DFT results

crystal & space group & case & method & remark & result \\
\hline
bilayer of α-In2Se3-type Ga2S3 (fourfold side down) on α-In2Se3-type Ga2S3 (fourfold side up) midway between AcBbA BaAcB and AcBbA CbBaC stacking & - & stacking notation starts at the bottom, capitals mark anions & optB86b-vdW & not checked against measurements; sensitive to the choice of valence shells & energy relative to AcBbA BaAcB stacking 13.12 meV per unit cell; distance from the top atomic plane of the lower layer to the bottom atomic plane of the upper layer 3.244 Å \\
oxygen-doped wurtzite GaN (6.25% of the anion sites) with 2.08% compensating cation vacancies & - & no applied stress or strain, modeled with a Ga47N45O3 cell & r2SCAN+rVV10 & not checked against measurements & c-axis longitudinal speed of sound under open-circuit conditions 7.99 km/s \\
gaseous AlH3(NHMe2) & - & name: (dimethylamine)trihydridoaluminium & binary-encounter-Bethe (BEB) theory on Hartree-Fock orbitals with an ωB97M-V threshold & not checked against measurements & electron-impact ionization rate constant (Maxwellian EEDF, T_e = 2 eV) 4.3e-16 m³/s; electron-impact ionization rate constant (Maxwellian EEDF, T_e = 3 eV) 3.2e-15 m³/s; electron-impact ionization rate constant (Maxwellian EEDF, T_e = 5 eV) 1.9e-14 m³/s; electron-impact ionization rate constant (Maxwellian EEDF, T_e = 10 eV) 9.2e-14 m³/s \\
free-standing (-101) slab of monoclinic (P21/c) Hf0.5Zr0.5O2 with 8 cation layers & - & Hf and Zr on alternate atomic planes, top and bottom surfaces each with 1 O exchanged for 1 NH per 35 Å² cell & r2SCAN+rVV10 & not checked against measurements & surface stress component parallel to the 5.21 Å lattice vector (positive = tensile) -1.88 N/m; transverse surface stress (90° to the 5.21 Å cell axis, tensile > 0) 4.44 N/m; shear surface stress along the 5.21 Å cell edge (absolute value) 0.01 N/m \\
SiF4 on clean Si0.5Ge0.5(100)-p(2×2) with buckled dimers & - & coverage 0.82 per nm², reacted: split into SiF3 (on Ge) and F (on Si), 1 Si-F bond opened & RPBE-D3//r2SCAN+rVV10 & the same calculation in r2SCAN+rVV10 missed its lab check; one random arrangement of the alloy; other products may be lower & reactive adsorption energy relative to the gas-phase molecule (negative = exothermic) -1.17 eV \\
ZrO2 (polar orthorhombic Pca2₁) doped with La on 6.25% of the cation sublattice and charge-balanced by vacancies on 1.56% of O sites & - & (001)-oriented film, ε = -2% (biaxial), one Zr30La2O63 special quasirandom structure, monodomain, x1 along the long cell axis, x3 along P referenced to fluorite & DFT-LDA & not checked against measurements; functionals disagree widely & piezoelectric modulus e33 -1.44 C/m2 \\
vacant O site in amorphous In–Ga–Zn oxide (In:Ga:Zn = 2:1:2) & - & mean over O sites coordinated by 1 In and 3 Zn & r2SCAN meta-GGA & a learned potential made the glass; not checked against measurements & ΔE relative to the O-site average, q = +2 -0.20 eV \\
germanium & Fd-3m, No. 227 & (111) coherent twin boundary, 3% out-of-plane tensile strain, with work against the resulting constant stress counted in the energy, periodic array with 34 Å spacing & TASK on r2SCAN geometries & not checked against measurements; a shift away from the gap comes only from the repetition & theoretical band-gap shrinkage 0.004 eV; valence band maximum relative to that of the perfect crystal 0.013 eV; conduction band minimum relative to that of the pristine bulk 0.009 eV \\
gas-phase DI process e⁻ + Fe(CO)3(N2) → 2e⁻ + Fe(CO)3⁺ + N2 & - & - & ωB97M-V//ωB97X-D3(BJ) & not checked against measurements; far from the other functionals & minimum energy thermochemically required for the reaction at 0 K 7.21 eV \\
non-crystalline In–Ga–Zn oxide with [In]:[Ga]:[Zn] = 1:2:1 & - & Zn atom (neighbours O at 1.94, 1.96, 1.97 and 2.31 Å; H at 1.69 Å; nearest metal Zn at 3.10 Å; 1.69 Å from the defect) at interstitial H (charge 0; as H on metal; nearest metals Zn at 1.7 Å, Zn at 2.6 Å, Ga at 2.9 Å, Ga at 3.2 Å and Zn at 3.3 Å) & LAK on r2SCAN geometries & a learned potential made the glass; the structure isn't a minimum in HSE06; this form is never the stable one in HSE06 & s contribution to the local spin moment in the PAW sphere -0.003 electrons; p spin population ρ_p inside the atom's PAW sphere 0.021 electrons; spin-up minus spin-down d occupation in the atom's PAW sphere 0.072 electrons \\
arsenic triselenide & C2/m, No. 12 & interstitial N atom & r2SCAN+rVV10 & a lower state may be missing; the spin is unsure; this charge state isn't settled & local magnetic moment on the N atom in charge state 0, within its PAW sphere 0.04 μ_B \\
reaction Ir(MeCp)(chd)* → Ir(cyclo[C(CH2)CHCHCHCH])(chd)* + H* on Ir(111) precovered with 7.4 O per nm² & - & 1.61 nm² cell, chd: 1,3-cyclohexadiene & harmonic transition-state theory on optB88-vdW//rev-vdW-DF2 & the same calculation in rev-vdW-DF2 missed its lab check on clean surfaces' barriers; an adsorbed state may be short-lived; the barrier may be too high, as the path starts above the reactants' lowest state; may be too fast, as any rise to the separated fragments isn't counted & log10 of the forward rate constant in s⁻¹ at 200 °C 0.3; log10 of the forward rate constant in s⁻¹ at 300 °C 2.5; log10 of the forward rate constant in s⁻¹ at 400 °C 4.1 \\
scission of chemisorbed CH3I into adsorbed CH3 and adsorbed I on CsCl-type RuSi(110) with Ru/Si termination & - & - & RPBE//rev-vdW-DF2 & - & activation energy from the adsorbed reactant 1.05 eV; transition-state energy relative to the gas-phase reactant 0.90 eV \\
one O atom replacing one Si atom 5.6 Å under the Si-terminated (021) face of ZrSi2 & - & axes c < a < b & r2SCAN+rVV10 on rescaled rev-vdW-DF2 geometries & the same calculation in rev-vdW-DF2 missed its lab check on pure metals & substitutional formation energy E_f (μ_O from gaseous H2O minus H2, μ_Si from bulk solid Si) 1.22 eV \\
amorphous InGaZnO4 & - & O atom (bonded to 2 In, 1 Ga and 1 Zn; 2.89 Å from the defect) at interstitial H (charge -1; as H on metal; nearest metals Ga at 1.8 Å, In at 1.9 Å, Ga at 2.7 Å, Zn at 3.0 Å and In at 3.1 Å) & r2SCAN meta-GGA & such values missed their lab check; a learned potential made the glass; usually not the lowest form at this charge & oxygen-17 quadrupolar coupling C_Q 3.51 MHz; η_Q 0.43 \\
bare Mo(110) slab & - & MoCl5 adsorbed on a full inhibitor layer of HCOOH (bound by HCOOH → CHO2* + ½ H2; 7.2 per nm²), supercell area 1.54 nm², p_gas = 10 Pa & transition-state theory on optB88-vdW//r2SCAN+rVV10 & not checked against measurements; each molecule is taken to wait as the bound ion; the adsorbed precursor is ionized, so this holds only at about one per cell; with estimated vibrations & log10 of the equilibrium fractional coverage by the intact molecule at 400 °C, ignoring reactions -1.7 \\
gaseous BH(NHMe)2 & - & name: bis(methylamino)borane & binary-encounter-Bethe (BEB) theory on Hartree-Fock orbitals with an ωB97M-V threshold & not checked against measurements & total electron-impact ionization cross section at 70 eV 12.4 Å²; total electron-impact ionization cross section at 100 eV 12.1 Å²; total electron-impact ionization cross section at 200 eV 9.69 Å²; total electron-impact ionization cross section at 500 eV 5.71 Å²; total electron-impact ionization cross section at 1000 eV 3.47 Å² \\
5-layer stack of MoS2 in AbA BcB CaC AbA BaB stacking & - & stacking notation starts at the bottom, capitals mark anions & rev-vdW-DF2 with spin-orbit coupling & not checked against measurements & electrostatic potential offset of layer 2 relative to layer 1 (averaged over each layer's atoms, layers labelled from the bottom) -52.8 mV; electrostatic potential offset of layer 3 relative to layer 2 (averaged over each layer's atoms, layers labelled from the bottom) -62.9 mV; electrostatic potential offset of layer 4 relative to layer 3 (averaged over each layer's atoms, layers labelled from the bottom) -63.3 mV; electrostatic potential offset of layer 5 relative to layer 4 (averaged over each layer's atoms, layers labelled from the bottom) -10.3 mV \\
amorphous Ga2O3 & - & Ga atom (bonded to 4 O; 3.27 Å from the defect) at interstitial H (charge -1; as a hydroxyl; nearest metals Ga at 2.2 Å, Ga at 2.7 Å, Ga at 3.0 Å, Ga at 3.2 Å and Ga at 3.3 Å) & HSE06 on r2SCAN geometries & such values missed their lab check; a learned potential made the glass; metals trap two of the electrons, and in HSE06 such forms are almost never as stable as charge +1; includes a lasting rearrangement of the glass & C_Q(⁷¹Ga) -17.3 MHz \\
the gas-phase protolysis MoOF4 + HCOOH → MoO(HCOO)F3 + HF & - & - & CCSD(T)//ωB97X-D3(BJ) & the same calculation in ωB97M-V missed its lab check on transition metals' reaction enthalpies & heat of reaction ΔH at 298 K 4.9 kJ/mol \\
bare W(110) & - & bis(ethylcyclopentadienyl)ruthenium adsorbed on a full inhibitor layer of trimethoxy(propyl)silane (bound by Si(nPr)(OMe)3 → SiC5H13O2* + CH2O* + ½ H2; 2.0 per nm²), less one molecule per cell,, 1.48 nm² cell & optB88-vdW//r2SCAN+rVV10 & not checked against measurements; the reference layer relaxed to a lower form & molecular ΔE_ads (negative for binding) -1.68 eV \\
non-crystalline In–Ga–Zn oxide with [In]:[Ga]:[Zn] = 5:1:3 & - & O atom (bonded to 1 In, 1 Ga and 2 Zn at 1.90 to 2.35 Å), melt-quench model no. 1, without defects & HSE06 on r2SCAN geometries & such values missed their lab check; a learned potential made the glass & oxygen-17 quadrupolar coupling C_Q -2.03 MHz \\
single gas-phase pair of neutral Sc and Zn atoms & - & lowest electronic state found, unrestricted calculation & scalar-relativistic r2SCAN & - & net number of unpaired electrons at 1.8 Å 3; net number of unpaired electrons at 2 Å 3; net number of unpaired electrons at 2.2 Å 3; net number of unpaired electrons at 2.4 Å 3; net number of unpaired electrons at 2.6 Å 3 \\
Ge(GeH3)2(OH)-H + H2O2 reaction (Ge–H oxidation, aqueous, Ge cluster model) & - & etchant conc. 1 M, single-step oxidation, 3 added explicit H₂O & r2SCAN-D4/SMD//B3LYP-D4 & this method missed its lab check; B3LYP-D4 and ωB97M-V disagree, so the saddle may be misplaced; ωB97M-V's barriers for Ge and SiGe are far above those from measured etch rates & overall free-energy barrier ΔG‡ (25 °C, largest climb from the reactants or any earlier minimum) 78.8 kJ/mol; log10(k_Eyring/s⁻¹) per bond at 25 °C with 1 mol/L etchant -1.0 \\